Computed values

Crystal	Symmetry	Theory	Result	experiment
chalcopyrite-type zinc germanium diphosphide	-	r²SCAN	theoretical least direct gap 1.63 eV	smallest direct gap 2.37 eV (chalcopyrite, 300 K, A transition, pseudodirect material)
VF5	P1	HSE06	theoretical least direct gap 4.91 eV	-
Ba3Lu2H2O5	P4/nmm	HSEsol	theoretical least direct gap 4.62 eV; density 6.94 g/cm³; energy above competing phases 8 meV/atom	-
Li2BeGaAlS5	C2	HSE06	theoretical least direct gap 4.36 eV	-
LiInSi₂N₄	Pc	HSE06	theoretical least direct gap 4.38 eV	-
caesium tellurate (Cs₂TeO₄)	Pnma	HSE06	theoretical least direct gap 4.92 eV; theoretical band gap with spin-orbit coupling 4.93 eV	-
ZnZr(PO₄)₂	I4̄m2	r²SCAN	theoretical least direct gap 5.25 eV	-
Li₄Mg₂Mn₂Sc₃AlO₁₂	C2	r²SCAN+U	theoretical least direct gap 2.94 eV	-